Computed values

t-ZrO₂ (100) slab in vacuum (P42/nmc, 8 cation layers), orientation given for a 3.6 × 3.6 × 5.2 Å bulk cell, each surface carrying 5 adsorbed H₂O per 37 Å² by PBEsol on r2SCAN+rVV10 geometries (remark: not checked against measurements) -> total energy referenced to the bulk monoclinic (P21/c) crystal and isolated H₂O molecules at T = 0 K -179.1 meV per cation, relative energy of the parent bulk polymorph, referenced to bulk monoclinic P21/c 78.7 meV per cation
a free-standing (111) film of 5 cation layers cut from monoclinic (P21/c) Hf0.5Zr0.5O2, Hf and Zr in alternate planes, with 4 H2O taken up on each face per 49 Å² cell by PBEsol on r2SCAN+rVV10 geometries (remark: not checked against measurements) -> total energy referenced to the bulk monoclinic (P21/c) crystal and isolated H₂O molecules at T = 0 K -71.9 meV per cation
a free-standing (010) film of 6 cation layers cut from antipolar orthorhombic (Pbca) HfO2, indexed on a 10.0 × 5.2 × 5.0 Å cell, with 2 H2O taken up on each face per 50 Å² cell by r2SCAN+rVV10 (remark: not checked against measurements) -> total energy referenced to the bulk monoclinic (P21/c) crystal and isolated H₂O molecules at T = 0 K 180.7 meV per cation, relative energy of the parent bulk polymorph, referenced to bulk monoclinic P21/c 24.0 meV per cation